α-cristobalite SiO2(101) with 4.9 single silanols per nm², loss peak (mostly the bend of OH bonded to In and Si) in the infrared difference spectrum (after less before, reacting groups only, field normal to the surface, 20 cm-1 line width) of the step In-O-H* + HfCl4 → In-O-HfCl3* + HCl (earlier: InMe3 binds at O-H and loses Me as CH4, then H2O replaces the grafted group's Me with OH, releasing CH4 (twice)), 1.6 nm² cell / r²SCAN+rVV10 (remark: such values missed their lab check in r2SCAN+rVV10; the product may have lower forms) / harmonic vibrational frequency 1112 cm^-1
HfO2 (space group Pca21), C on O's site, charge +2, at a 4-fold site of O, C1 symmetry, local vibrational mode: the 2nd highest of 2, an asymmetric O-C-Hf stretch / HSE06 at r²SCAN's lattice (remark: its lab check passed, but had no case like this; may lie within the host's longitudinal optical band) / harmonic frequency 867 cm^-1
Ru(0001), with a quarter layer of O in hcp hollows (2×2), band of the rock of CH3 bonded to three Ru (the lower in wavenumber of 2 such; one mode per cell) at the reacting site after the step AlMe3 → AlMe2* + Me*, 1.0 nm² cell / r²SCAN+rVV10 (remark: such values missed their lab check in r2SCAN+rVV10; the product may have lower forms) / harmonic vibrational frequency 604 cm^-1 / harmonic frequency with H replaced by D 433 cm^-1
a-InGaZnO4 surface at a coverage of 6.9 OH/nm², band of the bend of OH bonded to Si (one mode per cell) at the reacting site after the step O-SiH3* + H2O → O-SiH2(OH)* + H2 (earlier: SiH3(NiPr2) binds at O-H and loses NiPr2 as HNiPr2), cell area 1.2 nm² / r²SCAN+rVV10 (remark: such values missed their lab check in r2SCAN+rVV10; one small patch, and a learned potential made the glass; the product may have lower forms) / harmonic vibrational frequency 1213 cm^-1 / harmonic frequency with H replaced by D 881 cm^-1
bare Mo(110), band of the C-H stretch of CH bonded to two C, Mo and Pt (mixed with the C-H stretch of CH bonded to two C and three Mo; one mode per cell) at the reacting site after the step Pt(MeCp)Me3 → Pt(MeCp)Me2* + Me*, 1.1 nm² cell / PBEsol (remark: such values missed their lab check in r2SCAN+rVV10; other bonds also changed, which the equation doesn't show; the product may have lower forms) / harmonic vibrational frequency 2929 cm^-1
β-phase Si3N4 (0001) surface with areal densities of 6.0 NH2/nm² and 6.0 NH/nm², band of the free N-H stretch of hydrogen-bonded NH2 bonded to Hf and Si (one mode per cell) at the reacting site after the step N-H* + HfBr4 → N-HfBr3* + HBr, cell area 1.5 nm² / rev-vdW-DF2 (remark: such values missed their lab check in r2SCAN+rVV10; the product may have lower forms) / harmonic vibrational frequency 3323 cm^-1
Ir(111), with a quarter layer of O in fcc hollows (2×2), band of the twist of CH2 bonded to C and Ir (mixed with the twist of CH2 bonded to two C; wag of CH2 bonded to C and Ir; one mode per cell) at the reacting site after the step Ru(EtCp)2 → C14H17Ru* + H* (Ru(EtCp)2 dissociates at a C-H bond of an ethyl's CH3), 1.0 nm² cell / rev-vdW-DF2 (remark: such values missed their lab check in r2SCAN+rVV10; the product may have lower forms) / harmonic vibrational frequency 1069 cm^-1
otherwise H-covered Si(110), band of the Si-H stretch of SiH bonded to three Si (2 modes per cell) at the reacting site after the step Br* + H* → HBr(g) (at two bonded surface atoms (Ge-Br and Ge-H)), 1.3 nm² cell / PBEsol (remark: the product may have lower forms) / intensity-weighted centroid of the harmonic frequencies 2078 cm^-1
zinc-blende SiGe (space group F-43m), C on Si's site next to a vacancy of Si, an ordered alloy, charge -1, Cs symmetry, local vibrational mode: the highest of 3 / RPBE at r²SCAN's lattice (remark: the ground state's spin is unsure; the cell may be too small) / ω_harm (64-site cell, 1 k-point) 523 cm^-1
corundum (Al2O3), C–Ge complex (C_Al–Ge_Al), charge 0, C3 symmetry, local vibrational mode: the only one / RPBE at r²SCAN's lattice (remark: its lab check passed, but had no case like this) / harmonic frequency 949 cm^-1
NH2/H-terminated GaN(10-10) (one NH2 on each surface Ga, one H on each surface N), band of the Hf-Cl stretch of Cl bonded to Hf (one mode per cell) at the reacting site after the step N-H* + HfCl4 → N-HfCl3* + HCl, cell area 1.0 nm² / PBEsol (remark: the product may have lower forms) / harmonic vibrational frequency 367 cm^-1
hexagonal La2O3, Al–Y complex (Al_La–Y_La), charge 0, C1 but nearly Cs symmetry, local vibrational mode: the 2nd highest of 4, mostly of atoms other than the defect's Al / PBEsol at r²SCAN's lattice (remark: its lab check passed, but had no case like this) / harmonic frequency 657 cm^-1
ZnTe, substitutional N impurity at the Te site (N_Te), charge -1, Td symmetry, local vibrational mode: the highest of 2, 3-fold degenerate / r²SCAN / harmonic frequency 509 cm^-1 / ω_harm (64-site cell, 1 k-point) 511 cm^-1 / harmonic frequency ω with nitrogen-15 substituted for the defect's nitrogen-14 atom 493 cm^-1